Calculated properties

KLiSn2 (space group P-1) by r2SCAN+rVV10 -> incompressibility 16 GPa